Simulation summary

Formula, System, Method, E_vac − E_VBM [eV]
HfTiPt2Se8, "Nb substituting for Pt (site 1 of 2) in a sheet, 1 in 4", rMS-RPBEl, 4.99